{"compound": "orthorhombic nickel monosilicide", "space_group": "Pnma", "observed": "formation enthalpy = -20.6 kcal/mol, or -0.447 eV/atom (298 K)", "method": "revPBE+D3", "E_f [eV/atom]": -0.63}